Ga8Ni6Si in R-3, No. 148; DFT (r2SCAN); incompressibility: 149 GPa
eta-Zn2Mg in P63/mmc, No. 194; DFT (r2SCAN); incompressibility: 76 GPa; vs expt.: bulk modulus = 59.4 GPa (C14)
AlNbO4 in Pnc2; DFT (r2SCAN); incompressibility: 210 GPa
GdNiIn in P-62m; DFT (r2SCAN); incompressibility: 90 GPa